Simulation summary

Cu4In3Sn2Sb (P3m1) by SevenNet-l3i5 (machine-learned potential) → ΔE$_{f}$ 0.01 eV per atom
Rb$_{4}$CdAs$_{2}$ (R$\bar{3}$m) by PET-OMAD-S+D3(BJ) (machine-learned potential) → ΔE$_{f}$ -0.36 eV per atom
C$_{2}$N$_{2}$Te$_{3}$ (Pnma) by PBEsol+D3(BJ) (remark: doubtful: it includes the strain energy of another functional's geometry) → ΔE$_{f}$ 0.63 eV per atom
Pd$_{2}$NiSn (P4/mmm) by RPA@r2SCAN (remark: doubtful: it includes the strain energy of another functional's geometry) → ΔE$_{f}$ -0.44 eV per atom
YMnRuGe2 (I-4m2) by r2SCAN → ΔE$_{f}$ -0.70 eV per atom
Lu6Te2S (C2/m) by MS0 (remark: doubtful: it includes the strain energy of another functional's geometry) → ΔE$_{f}$ -0.84 eV per atom
ordered Ba$_{2}$Al$_{0.5}$In$_{0.5}$SnSb (Pm) by r2SCAN (remark: doubtful: it includes the strain energy of another functional's geometry) → ΔE$_{f}$ -0.84 eV per atom
Co$_{2}$Al$_{3}$ (I4/mmm) by r2SCAN → ΔE$_{f}$ -0.49 eV per atom
ordered Cd$_{0.5}$Hg$_{0.5}$Se (Fd$\bar{3}$m) by TM (remark: doubtful: it includes the strain energy of another functional's geometry) → ΔE$_{f}$ -0.28 eV per atom
SrPdF$_{6}$ (R$\bar{3}$) by SevenNet-l3i5 (machine-learned potential) → ΔE$_{f}$ -2.34 eV per atom
La$_{2}$Se$_{2}$HF (P$\bar{6}$m2) by PBEsol → ΔE$_{f}$ -2.29 eV per atom
ordered Mg$_{0.4}$Cd$_{0.2}$Hg$_{0.4}$Te (C222) by r2SCAN+rVV10 → ΔE$_{f}$ -0.57 eV per atom